Task: estimate the DFT-PBEsol result for monoclinic KNa2TlBr2Cl2 in P2/m (remark: doubtful).
Answer: direction-averaged hole mass m_h (harmonic mean) 1.169 m_0

Task: estimate the DFT-r2SCAN result for rhombohedral Sr2NaO2Br in R-3m.
Answer: average volume per atom 23.7 A^3/atom

Task: estimate the DFT-r2SCAN result for orthorhombic ZnGa2GeN4 in Pmm2.
Answer: average volume per atom 11.5 A^3/atom

Q: What does r²SCANh give for orthorhombic RbKPdBr4 in Pmmm (+2.25% shear strain between [001] and [100])?
A: The calculated energy gap is 2.32 eV.

Q: What does MACE-MPA-0 (machine-learned potential) give for rhombohedral ScTiP2 in R-3m (at 10 GPa)?
A: The lowest optical-branch frequency at the BZ center (negative for an imaginary mode) is 207.1 cm-1.

Q: What does DFT-HSE06 give for orthorhombic cesium lead bromide in Pnma (+1.6% uniaxial strain along [001])?
A: The calculated energy gap is 3.77 eV.

Task: estimate the DFT-HSE06 result for cubic Sr2Sn in Fm-3m.
Answer: calculated energy gap 0.92 eV

Task: estimate the WC result for monoclinic HgZnSe2 in Cm (at 2 GPa) (remark: doubtful: the gap is so narrow that the bands may be crossed or inverted).
Answer: calculated minimum direct energy gap 0.092 eV

Task: estimate the TASK result for triclinic Li2ScTlS2Se2 in P1 (remark: doubtful).
Answer: direction-averaged hole mass m_h (harmonic mean) 2.596 m_0

Task: estimate the DFT-r2SCAN result for monoclinic Cd2Sn2As2PSb in C2.
Answer: formation energy per atom -0.16 eV/atom

Task: estimate the r²SCAN+D3(BJ)-ATM result for rhombohedral CdHgZn2S4 in R3m.
Answer: formation energy per atom -0.76 eV/atom

Task: estimate the DFT-r2SCAN result for trigonal Y3AgZn2 in P-3m1.
Answer: average volume per atom 23.1 A^3/atom

Task: estimate the DFT (LDA) result for Mg2PbGeBi4 in I-4 (remark: doubtful: it includes the strain energy of another functional's geometry).
Answer: formation energy per atom 0.10 eV/atom

Q: What does MACE-MPA-0 (machine-learned potential) give for tetragonal HfTiPd in P4/nmm?
A: The lowest optical-branch frequency at the BZ center (negative for an imaginary mode) is 67.42 cm-1.

Task: estimate the DFT-r2SCAN result for tetragonal ScNbGe in P4/nmm.
Answer: average volume per atom 19.0 A^3/atom

Q: What does PBEsol+SOC give for tetragonal NiRh2 in I4/mmm (on the lattice of IrRh2)?
A: The magnetization M is 0.29 μB per atom.